DFT results

Within GGA-PBEsol, wurtzite ZnO alloyed with Ca at 25% of the cation sites ((0001)-oriented film at +1% epitaxial strain, biaxial, one Zn<sub>36</sub>Ca<sub>12</sub>O<sub>48</sub> special quasirandom structure, uniform switching through the hexagonal layered (h-BN-type) phase) (remark: not checked against measurements) is found to have a switching barrier of 130.9 meV per formula unit, an energy of the reversed state relative to the start, with the dopants left in place of 4.6 meV per formula unit and a spontaneous polarization (half the charge switched along c) of 66.9 μC/cm².
polar orthorhombic (Pca21) Hf0.5Zr0.5O2 with N on 3.12% of the anion sites and compensating vacancies on 1.56% of the O sites ((001) film at 0% biaxial strain, one quasi-random Hf16Zr16O61N2 cell, uniform polarization reversal through the tetragonal structure) was studied in r²SCAN (remark: not checked against measurements; the tetragonal structure is distorted), where its switching barrier equals 52.9 meV per formula unit, its energy of the reversed state relative to the start, with the dopants left in place equals 11.1 meV per formula unit and its spontaneous polarization (half the charge switched along c) equals 47.9 μC/cm².
Within r²SCAN+rVV10, cation-deficient wurtzite ZnO with 6.25% of cation sites vacant to compensate Ga on 12.5% of cation sites (cell relaxed to zero stress, single Zn<sub>39</sub>Ga<sub>6</sub>O<sub>48</sub> SQS, lowest-energy polarization inversion path found with no imposed uniformity, 48 f.u.) (remark: not checked against measurements) is found to have a switching barrier of 51.8 meV per formula unit.
Pca2_1 HfO<sub>2</sub>:(Al,Si) with 12.5% Al and 6.25% Si on the cation sublattice and 3.12% charge-compensating V_O on the O sublattice (at zero stress, one Hf<sub>26</sub>Al<sub>4</sub>Si<sub>2</sub>O<sub>62</sub> SQS realization, spatially uniform switching, roles of polar and spacer layers exchanged) was studied in HSE06 on r²SCAN+rVV10 geometries (remark: not checked against measurements; includes an atom's hop to another site; may be too low, as this method's own top may lie elsewhere), where its switching barrier equals 54.1 meV per formula unit.
wurtzite Al0.67Sc0.33N with C on 2.08% of the anion sites and O on 2.08% of the anion sites (stress-free, one quasi-random Al32Sc16CN46O cell, lowest unconstrained path found for polarization reversal in 48 formula units) was studied in HSE06 on r²SCAN+rVV10 geometries (remark: not checked against measurements), where its switching barrier equals 62.5 meV per formula unit.
Within GGA-PBEsol, polar orthorhombic (Pca21) ZrO2 with La on 9.38% of the cation sites and V on 9.38% of the cation sites (stress-free, one quasi-random Zr26La3V3O64 cell, uniform polarization reversal with oxygen crossing the cation planes, through Pbcm) (remark: not checked against measurements; the polar phase is strongly distorted) is found to have a switching barrier of 95.5 meV per formula unit, an energy of the reversed state relative to the start, with the dopants left in place of 17.5 meV per formula unit and a spontaneous polarization (half the charge switched along c) of 83.2 μC/cm².
Within DFT-LDA, polar orthorhombic (Pca21) ZrO<sub>2</sub> with La on 3.12% of the cation sites and H on 1.56% of the anion sites (cell relaxed to zero stress, single Zr<sub>31</sub>LaO<sub>63</sub>H SQS, lowest-energy polarization inversion path found with no imposed uniformity, 32 f.u.) (remark: not checked against measurements; its saddle is one of uniform reversal) is found to have a switching barrier of 37.2 meV per formula unit.
polar orthorhombic (Pca21) Hf0.5Zr0.5O2 with Sr on 3.12% of the cation sites and compensating vacancies on 1.56% of the O sites ((111) film at -2% biaxial strain, one quasi-random Zr16Hf15SrO63 cell, lowest unconstrained path found for polarization reversal in 32 formula units) was studied in GGA-PBEsol (remark: not checked against measurements), where its switching barrier equals 26.9 meV per formula unit.
polar orthorhombic (Pca21) Hf0.5Zr0.5O2 ((101) film at -2% biaxial strain, one quasi-random Hf16Zr16O64 cell, uniform polarization reversal with the polar and spacer layers swapping roles) was studied in r²SCAN+rVV10 (remark: not checked against measurements), where its switching barrier equals 47.8 meV per formula unit, its spontaneous polarization (half the charge switched along c) equals 58.2 μC/cm² and its spontaneous polarization (normal to the film) equals 42.7 μC/cm².
wurtzite GaN alloyed with Li and P at 8.33% and 8.33% of the cation sites, respectively (no applied stress, one quasirandom Ga<sub>40</sub>Li<sub>4</sub>P<sub>4</sub>N<sub>48</sub> supercell, single-domain homogeneous reversal by way of the h-BN-type structure) was studied in DFT-LDA (remark: not checked against measurements), where its switching barrier equals 344.8 meV per formula unit, its energy of the reversed state relative to the start, with the dopants left in place equals 8.4 meV per formula unit and its spontaneous polarization (half the charge switched along c) equals 138.8 μC/cm².
Within DFT-LDA, polar orthorhombic (Pca21) HfO2 with Y on 12.5% of the cation sites and compensating vacancies on 3.12% of the O sites ((111) film at 0% biaxial strain, one quasi-random Hf28Y4O62 cell, lowest unconstrained path found for polarization reversal in 32 formula units) (remark: not checked against measurements) is found to have a switching barrier of 31.5 meV per formula unit.
polar orthorhombic (Pca21) Hf<sub>0.5</sub>Zr<sub>0.5</sub>O<sub>2</sub> with Ce on 12.5% of the cation sites ((001) film with ε<sub>xx</sub> = ε<sub>yy</sub> = -2% in the film plane, one Hf<sub>14</sub>Zr<sub>14</sub>Ce<sub>4</sub>O<sub>64</sub> SQS supercell, all polar units switched together via the tetragonal phase) was studied in HSE06 on r²SCAN+rVV10 geometries (remark: not checked against measurements), where its switching barrier equals 37.1 meV per formula unit.
Er-doped polar orthorhombic ZrO<sub>2</sub> (Pca2₁) with Er on 6.25% of cation sites and charge-compensating vacancies on 1.56% of O sites ((001) thin film, in-plane biaxial strain -2%, one Zr<sub>30</sub>Er<sub>2</sub>O<sub>63</sub> quasirandom supercell, homogeneous ferroelectric switching along the polar/spacer layer-exchange path) was studied in GGA-PBEsol (remark: not checked against measurements), where its switching barrier equals 34.8 meV per formula unit, its energy of the reversed state relative to the start, with the dopants left in place equals 20.8 meV per formula unit and its spontaneous polarization (half the charge switched along c) equals 53.9 μC/cm².
Within r²SCAN+rVV10, HfO<sub>2</sub> in the polar orthorhombic Pca2_1 structure with Ca replacing 3.12% of the cations and O vacancies on 1.56% (compensating) and 3.12% (uncompensated) of the O sites (cell relaxed to zero stress, single Hf<sub>31</sub>CaO<sub>61</sub> SQS, lowest-energy polarization inversion path found with no imposed uniformity, 32 f.u.) (remark: not checked against measurements; may be too high; the saddle is unconfirmed; may be too low; its saddle is one of uniform reversal; a path that begins at a vacancy wasn't tried) is found to have a switching barrier of 55.6 meV per formula unit.
Within GGA-PBEsol, Y-doped polar orthorhombic Hf<sub>0.5</sub>Zr<sub>0.5</sub>O<sub>2</sub> (Pca2₁) with Y on 12.5% of cation sites and charge-compensating vacancies on 3.12% of O sites ((001) film, equibiaxial strain 0%, one SQS realization (Hf<sub>14</sub>Zr<sub>14</sub>Y<sub>4</sub>O<sub>62</sub>), lowest unconstrained path found for polarization switching in 32 f.u.) (remark: not checked against measurements) is found to have a switching barrier of 56.3 meV per formula unit.
Within DFT-LDA, wurtzite AlN alloyed with Zn and Ge at 16.7% and 16.7% of the cation sites, respectively (no applied stress, one quasirandom Al<sub>32</sub>Zn<sub>8</sub>Ge<sub>8</sub>N<sub>48</sub> supercell, single-domain homogeneous reversal by way of the h-BN-type structure) (remark: not checked against measurements) is found to have a switching barrier of 303.6 meV per formula unit, an energy of the reversed state relative to the start, with the dopants left in place of -3.0 meV per formula unit and a spontaneous polarization (half the charge switched along c) of 137.8 μC/cm².
Within GGA-PBEsol, polar orthorhombic (Pca21) ZrO<sub>2</sub> with Al on 6.25% of the cation sites and W on 3.12% of the cation sites (cell relaxed to zero stress, single Zr<sub>29</sub>Al<sub>2</sub>WO<sub>64</sub> SQS, lowest-energy polarization inversion path found with no imposed uniformity, 32 f.u.) (remark: not checked against measurements) is found to have a switching barrier of 11.9 meV per formula unit.
polar orthorhombic (Pca21) HfO2 with Ce on 6.25% of the cation sites ((001) film at +1% biaxial strain, one quasi-random Hf30Ce2O64 cell, uniform polarization reversal with oxygen crossing the cation planes, through Pbcm) was studied in GGA-PBEsol (remark: not checked against measurements), where its switching barrier equals 169.5 meV per formula unit, its energy of the reversed state relative to the start, with the dopants left in place equals -0.1 meV per formula unit and its spontaneous polarization (half the charge switched along c) equals 70.2 μC/cm².
Within r²SCAN, Hf<sub>0.5</sub>Zr<sub>0.5</sub>O<sub>2</sub> in the polar orthorhombic Pca2_1 structure with Mg replacing 3.12% of the cations and O vacancies on 1.56% (compensating) and 1.56% (uncompensated) of the O sites (zero pressure, single Zr<sub>16</sub>Hf<sub>15</sub>MgO<sub>62</sub> SQS realization, uniform (no nucleation or domain walls) switching through the tetragonal phase) (remark: not checked against measurements) is found to have a switching barrier of 51.4 meV per formula unit, an energy of the reversed state relative to the start, with the dopants left in place of 13.8 meV per formula unit and a spontaneous polarization (half the charge switched along c) of 48.3 μC/cm².
wurtzite AlN alloyed with Zn and Si at 16.7% and 16.7% of the cation sites, respectively ((0001)-oriented film at -3% epitaxial strain, biaxial, one Al<sub>32</sub>Zn<sub>8</sub>Si<sub>8</sub>N<sub>48</sub> special quasirandom structure, uniform switching through the hexagonal layered (h-BN-type) phase) was studied in DFT-LDA (remark: not checked against measurements), where its switching barrier equals 682.8 meV per formula unit, its energy of the reversed state relative to the start, with the dopants left in place equals 0.6 meV per formula unit and its spontaneous polarization (half the charge switched along c) equals 154.8 μC/cm².
Within HSE06 on r²SCAN+rVV10 geometries, polar orthorhombic (Pca21) HfO2 with Be on 3.12% of the cation sites and compensating vacancies on 1.56% of the O sites ((001) film at -2% biaxial strain, one quasi-random Hf31BeO63 cell, uniform polarization reversal with the polar and spacer layers swapping roles) (remark: not checked against measurements) is found to have a switching barrier of 56.9 meV per formula unit.
Within r²SCAN, wz-Al<sub>0.75</sub>Sc<sub>0.25</sub>N with O impurities on 6.25% of anion lattice sites, compensated by vacancies on 2.08% of cation lattice sites ((0001) film, equibiaxial strain -2%, one SQS realization (Al<sub>35</sub>Sc<sub>12</sub>N<sub>45</sub>O<sub>3</sub>), lowest unconstrained path found for polarization switching in 48 f.u.) (remark: not checked against measurements) is found to have a switching barrier of 73.1 meV per formula unit.
Within HSE06 on r²SCAN+rVV10 geometries, polar orthorhombic (Pca21) HfO<sub>2</sub> with Al on 3.12% of the cation sites and V on 3.12% of the cation sites (zero external stress, single Hf<sub>30</sub>AlVO<sub>64</sub> SQS cell, concerted ferroelectric switching by O migration across the cation layers via Pbcm) (remark: not checked against measurements) is found to have a switching barrier of 189.0 meV per formula unit.
Within GGA-PBEsol, wurtzite GaN alloyed with In at 8.33% of the cation sites ((0001)-oriented film at -3% epitaxial strain, biaxial, one Ga<sub>44</sub>In<sub>4</sub>N<sub>48</sub> special quasirandom structure, uniform switching through the hexagonal layered (h-BN-type) phase) (remark: not checked against measurements) is found to have a switching barrier of 647.3 meV per formula unit, an energy of the reversed state relative to the start, with the dopants left in place of 0.0 meV per formula unit and a spontaneous polarization (half the charge switched along c) of 144.1 μC/cm².
wurtzite AlN with Hf on 6.25% of the cation sites and compensating vacancies on 2.08% of the cation sites ((0001) film at +2% biaxial strain, one quasi-random Al44Hf3N48 cell, lowest unconstrained path found for polarization reversal in 48 formula units) was studied in GGA-PBEsol (remark: not checked against measurements), where its switching barrier equals 68.0 meV per formula unit.
wurtzite GaN with Mg on 16.7% of the cation sites and Zr on 16.7% of the cation sites ((0001) film at 0% biaxial strain, one quasi-random Ga32Mg8Zr8N48 cell, uniform polarization reversal through the layered hexagonal structure) was studied in r²SCAN (remark: not checked against measurements), where its switching barrier equals 335.6 meV per formula unit, its energy of the reversed state relative to the start, with the dopants left in place equals -1.0 meV per formula unit and its spontaneous polarization (half the charge switched along c) equals 118.7 μC/cm².
wurtzite AlN alloyed with Zn and Zr at 16.7% and 16.7% of the cation sites, respectively ((0001)-oriented film at +3% epitaxial strain, biaxial, one Al<sub>32</sub>Zn<sub>8</sub>Zr<sub>8</sub>N<sub>48</sub> special quasirandom structure, uniform switching through the hexagonal layered (h-BN-type) phase) was studied in HSE06 on r²SCAN+rVV10 geometries (remark: not checked against measurements), where its switching barrier equals 151.2 meV per formula unit.
Within GGA-PBEsol, polar orthorhombic (Pca21) ZrO<sub>2</sub> with Ce on 12.5% of the cation sites ((001) thin film, in-plane biaxial strain 0%, one Zr<sub>28</sub>Ce<sub>4</sub>O<sub>64</sub> quasirandom supercell, homogeneous ferroelectric switching along the polar/spacer layer-exchange path) (remark: not checked against measurements) is found to have a switching barrier of 23.5 meV per formula unit, an energy of the reversed state relative to the start, with the dopants left in place of 4.8 meV per formula unit and a spontaneous polarization (half the charge switched along c) of 47.6 μC/cm².
Within r²SCAN, ferroelectric orthorhombic Hf<sub>0.5</sub>Zr<sub>0.5</sub>O<sub>2</sub> (space group Pca21) with 6.25% of the anion sites occupied by Se (at zero stress, one Hf<sub>16</sub>Zr<sub>16</sub>O<sub>60</sub>Se<sub>4</sub> SQS realization, spatially uniform switching, roles of polar and spacer layers exchanged) (remark: not checked against measurements) is found to have a switching barrier of 88.9 meV per formula unit, an energy of the reversed state relative to the start, with the dopants left in place of 71.5 meV per formula unit and a spontaneous polarization (half the charge switched along c) of 49.4 μC/cm².
polar orthorhombic (Pca21) Hf<sub>0.5</sub>Zr<sub>0.5</sub>O<sub>2</sub> with Sn on 6.25% of the cation sites ((111) film, equibiaxial strain 0%, one SQS realization (Hf<sub>15</sub>Zr<sub>15</sub>Sn<sub>2</sub>O<sub>64</sub>), lowest unconstrained path found for polarization switching in 32 f.u.) was studied in GGA-PBEsol (remark: not checked against measurements), where its switching barrier equals 52.9 meV per formula unit.
Within HSE06 on r²SCAN+rVV10 geometries, polar orthorhombic (Pca21) Hf<sub>0.5</sub>Zr<sub>0.5</sub>O<sub>2</sub> with Ba on 3.12% of the cation sites and Ta on 6.25% of the cation sites (at zero stress, one Zr<sub>15</sub>Hf<sub>14</sub>Ta<sub>2</sub>BaO<sub>64</sub> SQS realization, spatially uniform switching, roles of polar and spacer layers exchanged) (remark: not checked against measurements) is found to have a switching barrier of 48.4 meV per formula unit.
Within GGA-PBEsol, wurtzite AlN alloyed with Li and V at 8.33% and 8.33% of the cation sites, respectively (no applied stress, one quasirandom Al<sub>40</sub>Li<sub>4</sub>V<sub>4</sub>N<sub>48</sub> supercell, single-domain homogeneous reversal by way of the h-BN-type structure) (remark: not checked against measurements; a structure has almost no gap, so the k-mesh may be too coarse) is found to have a switching barrier of 59.2 meV per formula unit and an energy of the reversed state relative to the start, with the dopants left in place of -7.0 meV per formula unit.